Computed values

a shorted capacitor of tetragonal (P4mm) PbTiO3 (001) between RuO2-ended SrRuO3(001) electrodes, 17 cation planes thick, ending in PbO, at -3% biaxial strain, cubic perovskite SrRuO3 strained to fit the film, abrupt single-domain model, planes counted from the interface that the polarization points away from by r2SCAN+rVV10 (remark: not checked against measurements) => out-of-plane polar cation-anion offset in cation plane 13 0.59 Å, out-of-plane polar cation-anion offset in cation plane 14 0.45 Å, out-of-plane polar cation-anion offset in cation plane 15 0.58 Å, out-of-plane polar cation-anion offset in cation plane 16 0.44 Å, out-of-plane polar cation-anion offset in cation plane 17 0.49 Å
a shorted capacitor of tetragonal (P4mm) KNbO3 (001) between Al(001) electrodes, 16 cation planes thick, ending in NbO2 below and KO above, fcc Al strained to fit the film, abrupt single-domain model, polarized away from the top interface, planes counted from the interface that the polarization points away from by r2SCAN+rVV10 (remark: not checked against measurements; an electrode reconstructed) => out-of-plane polar cation-anion offset in cation plane 13 0.06 Å, out-of-plane polar cation-anion offset in cation plane 14 0.04 Å, out-of-plane polar cation-anion offset in cation plane 15 0.00 Å, out-of-plane polar cation-anion offset in cation plane 16 -0.06 Å
Pt(001)/P4mm-PbTiO3(001)/Pt(001) junction in short circuit, 13 cation planes thick, ending in PbO, fcc Pt strained to fit the film, abrupt single-domain model, planes counted from the interface that the polarization points away from by r2SCAN+rVV10 (remark: not checked against measurements) => out-of-plane polar cation-anion offset in cation plane 13 0.46 Å
tetragonal (P4mm) BaTiO3(001) sandwiched between RuO2-terminated SrRuO3(001) electrodes under short-circuit conditions, 21 cation planes thick, ending in BaO, cubic perovskite SrRuO3 strained to fit the film, abrupt single-domain model, planes counted from the interface that the polarization points away from by r2SCAN+rVV10 (remark: not checked against measurements) => out-of-plane polar cation-anion offset in cation plane 13 0.08 Å, out-of-plane polar cation-anion offset in cation plane 14 0.10 Å, out-of-plane polar cation-anion offset in cation plane 15 0.08 Å, out-of-plane polar cation-anion offset in cation plane 16 0.10 Å, out-of-plane polar cation-anion offset in cation plane 17 0.08 Å, out-of-plane polar cation-anion offset in cation plane 18 0.10 Å
a shorted capacitor of tetragonal (P4mm) KNbO3 (001) between Pt(001) electrodes, 17 cation planes thick, ending in NbO2, fcc Pt strained to fit the film, abrupt single-domain model, planes counted from the interface that the polarization points away from by r2SCAN+rVV10 (remark: not checked against measurements) => out-of-plane polar cation-anion offset in cation plane 13 0.11 Å, out-of-plane polar cation-anion offset in cation plane 14 0.06 Å, out-of-plane polar cation-anion offset in cation plane 15 0.09 Å, out-of-plane polar cation-anion offset in cation plane 16 0.01 Å, out-of-plane polar cation-anion offset in cation plane 17 0.15 Å
MFM capacitor of tetragonal (P4mm) BaTiO3 (001) with its Co-terminated CoAl(001) top and bottom electrodes shorted, 16 cation planes thick, ending in TiO2 below and BaO above, CsCl-type CoAl strained to fit the film, abrupt single-domain model, polarized away from the top interface, planes counted from the interface that the polarization points away from by r2SCAN+rVV10 (remark: not checked against measurements) => out-of-plane polar cation-anion offset in cation plane 13 0.09 Å, out-of-plane polar cation-anion offset in cation plane 14 0.11 Å, out-of-plane polar cation-anion offset in cation plane 15 0.09 Å, out-of-plane polar cation-anion offset in cation plane 16 0.10 Å
V(001)/P4mm-BaTiO3(001)/V(001) junction in short circuit, 16 cation planes thick, ending in TiO2 below and BaO above, bcc V strained to fit the film, abrupt single-domain model, polarized away from the top interface, reached by spontaneous reversal from the opposite polarity, planes counted from the interface that the polarization points away from by r2SCAN+rVV10 (remark: not checked against measurements; the electrode is strained by up to 5.9%) => out-of-plane polar cation-anion offset in cation plane 13 0.10 Å, out-of-plane polar cation-anion offset in cation plane 14 0.10 Å, out-of-plane polar cation-anion offset in cation plane 15 0.08 Å, out-of-plane polar cation-anion offset in cation plane 16 0.01 Å
t-BaTiO3(001) (space group P4mm) between TiN(001) electrodes in short circuit, 16 cation planes thick, ending in TiO2 below and BaO above, rock-salt TiN strained to fit the film, abrupt single-domain model, polarized toward the top interface, planes counted from the interface that the polarization points away from by r2SCAN+rVV10 (remark: not checked against measurements; the electrode is strained by up to 6.1%) => out-of-plane polar cation-anion offset in cation plane 13 0.11 Å, out-of-plane polar cation-anion offset in cation plane 14 0.08 Å, out-of-plane polar cation-anion offset in cation plane 15 0.10 Å, out-of-plane polar cation-anion offset in cation plane 16 0.01 Å
Pd(001)/P4mm-BaTiO3(001)/Pd(001) junction in short circuit, 16 cation planes thick, ending in TiO2 below and BaO above, fcc Pd strained to fit the film, abrupt single-domain model, polarized toward the top interface, reached by spontaneous reversal from the opposite polarity, planes counted from the interface that the polarization points away from by r2SCAN+rVV10 (remark: not checked against measurements) => out-of-plane polar cation-anion offset in cation plane 13 0.14 Å, out-of-plane polar cation-anion offset in cation plane 14 0.14 Å, out-of-plane polar cation-anion offset in cation plane 15 0.14 Å, out-of-plane polar cation-anion offset in cation plane 16 0.14 Å
t-PbTiO3(001) (space group P4mm) between VN(001) electrodes in short circuit, 17 cation planes thick, ending in PbO, rock-salt VN strained to fit the film, abrupt single-domain model, planes counted from the interface that the polarization points away from by r2SCAN+rVV10 (remark: not checked against measurements; the electrode is strained by up to 5.3%) => out-of-plane polar cation-anion offset in cation plane 13 0.47 Å, out-of-plane polar cation-anion offset in cation plane 14 0.33 Å, out-of-plane polar cation-anion offset in cation plane 15 0.45 Å, out-of-plane polar cation-anion offset in cation plane 16 0.33 Å, out-of-plane polar cation-anion offset in cation plane 17 0.34 Å
t-BaTiO3(001) (space group P4mm) between TiC(001) electrodes in short circuit, 17 cation planes thick, ending in TiO2, rock-salt TiC strained to fit the film, abrupt single-domain model, planes counted from the interface that the polarization points away from by r2SCAN+rVV10 (remark: not checked against measurements; the electrode is strained by up to 8.2%) => out-of-plane polar cation-anion offset in cation plane 13 0.09 Å, out-of-plane polar cation-anion offset in cation plane 14 0.07 Å, out-of-plane polar cation-anion offset in cation plane 15 0.07 Å, out-of-plane polar cation-anion offset in cation plane 16 0.10 Å, out-of-plane polar cation-anion offset in cation plane 17 -0.01 Å
a shorted capacitor of tetragonal (P4mm) KNbO3 (001) between Rh(001) electrodes, 17 cation planes thick, ending in NbO2, fcc Rh strained to fit the film, abrupt single-domain model, planes counted from the interface that the polarization points away from by r2SCAN+rVV10 (remark: not checked against measurements) => out-of-plane polar cation-anion offset in cation plane 13 0.11 Å, out-of-plane polar cation-anion offset in cation plane 14 0.06 Å, out-of-plane polar cation-anion offset in cation plane 15 0.09 Å, out-of-plane polar cation-anion offset in cation plane 16 0.01 Å, out-of-plane polar cation-anion offset in cation plane 17 0.11 Å
t-KNbO3(001) (space group P4mm) between TiN(001) electrodes in short circuit, 17 cation planes thick, ending in NbO2, rock-salt TiN strained to fit the film, abrupt single-domain model, planes counted from the interface that the polarization points away from by r2SCAN+rVV10 (remark: not checked against measurements; the electrode is strained by up to 6.0%) => out-of-plane polar cation-anion offset in cation plane 13 0.10 Å, out-of-plane polar cation-anion offset in cation plane 14 0.05 Å, out-of-plane polar cation-anion offset in cation plane 15 0.05 Å, out-of-plane polar cation-anion offset in cation plane 16 0.00 Å, out-of-plane polar cation-anion offset in cation plane 17 -0.03 Å
Ir(001)/P4mm-PbTiO3(001)/Ir(001) junction in short circuit, 17 cation planes thick, ending in PbO, fcc Ir strained to fit the film, abrupt single-domain model, planes counted from the interface that the polarization points away from by r2SCAN+rVV10 (remark: not checked against measurements) => out-of-plane polar cation-anion offset in cation plane 13 0.50 Å, out-of-plane polar cation-anion offset in cation plane 14 0.36 Å, out-of-plane polar cation-anion offset in cation plane 15 0.51 Å, out-of-plane polar cation-anion offset in cation plane 16 0.36 Å, out-of-plane polar cation-anion offset in cation plane 17 0.53 Å
MFM capacitor of tetragonal (P4mm) BaTiO3 (001) with its Ru-terminated RuAl(001) top and bottom electrodes shorted, 16 cation planes thick, ending in TiO2 below and BaO above, CsCl-type RuAl strained to fit the film, abrupt single-domain model, polarized toward the top interface, planes counted from the interface that the polarization points away from by r2SCAN+rVV10 (remark: not checked against measurements; the electrode is strained by up to 5.9%) => out-of-plane polar cation-anion offset in cation plane 13 0.09 Å, out-of-plane polar cation-anion offset in cation plane 14 0.06 Å, out-of-plane polar cation-anion offset in cation plane 15 0.10 Å, out-of-plane polar cation-anion offset in cation plane 16 -0.06 Å
tetragonal (P4mm) PbZr0.5Ti0.5O3(001) sandwiched between SrO-terminated SrRuO3(001) electrodes under short-circuit conditions, 17 cation planes thick, ending in (Zr,Ti)O2, ordered alloy, cubic perovskite SrRuO3 strained to fit the film, abrupt single-domain model, planes counted from the interface that the polarization points away from by r2SCAN+rVV10 (remark: not checked against measurements) => out-of-plane polar cation-anion offset in cation plane 13 0.28 Å, out-of-plane polar cation-anion offset in cation plane 14 0.37 Å, out-of-plane polar cation-anion offset in cation plane 15 0.28 Å, out-of-plane polar cation-anion offset in cation plane 16 0.37 Å, out-of-plane polar cation-anion offset in cation plane 17 0.25 Å
Au(001)/P4mm-BaTiO3(001)/Au(001) junction in short circuit, 16 cation planes thick, ending in TiO2 below and BaO above, fcc Au strained to fit the film, abrupt single-domain model, polarized toward the top interface, reached by spontaneous reversal from the opposite polarity, planes counted from the interface that the polarization points away from by r2SCAN+rVV10 (remark: not checked against measurements) => out-of-plane polar cation-anion offset in cation plane 13 0.14 Å, out-of-plane polar cation-anion offset in cation plane 14 0.14 Å, out-of-plane polar cation-anion offset in cation plane 15 0.13 Å, out-of-plane polar cation-anion offset in cation plane 16 0.17 Å
Pd(001)/P4mm-KNbO3(001)/Pd(001) junction in short circuit, 16 cation planes thick, ending in NbO2 below and KO above, fcc Pd strained to fit the film, abrupt single-domain model, polarized toward the top interface, reached by spontaneous reversal from the opposite polarity, planes counted from the interface that the polarization points away from by r2SCAN+rVV10 (remark: not checked against measurements) => out-of-plane polar cation-anion offset in cation plane 13 0.18 Å, out-of-plane polar cation-anion offset in cation plane 14 0.11 Å, out-of-plane polar cation-anion offset in cation plane 15 0.19 Å, out-of-plane polar cation-anion offset in cation plane 16 -0.08 Å
a shorted capacitor of tetragonal (P4mm) KNbO3 (001) between Rh-ended RhAl(001) electrodes, 17 cation planes thick, ending in NbO2, CsCl-type RhAl strained to fit the film, abrupt single-domain model, planes counted from the interface that the polarization points away from by r2SCAN+rVV10 (remark: not checked against measurements; the electrode is strained by up to 5.6%) => out-of-plane polar cation-anion offset in cation plane 13 0.11 Å, out-of-plane polar cation-anion offset in cation plane 14 0.06 Å, out-of-plane polar cation-anion offset in cation plane 15 0.07 Å, out-of-plane polar cation-anion offset in cation plane 16 0.01 Å, out-of-plane polar cation-anion offset in cation plane 17 0.08 Å
Fe(001)/P4mm-BaTiO3(001)/Fe(001) junction in short circuit, 17 cation planes thick, ending in BaO, bcc Fe strained to fit the film, abrupt single-domain model, planes counted from the interface that the polarization points away from by r2SCAN+rVV10 (remark: not checked against measurements) => out-of-plane polar cation-anion offset in cation plane 13 0.02 Å, out-of-plane polar cation-anion offset in cation plane 14 0.01 Å, out-of-plane polar cation-anion offset in cation plane 15 -0.03 Å, out-of-plane polar cation-anion offset in cation plane 16 -0.02 Å, out-of-plane polar cation-anion offset in cation plane 17 -0.20 Å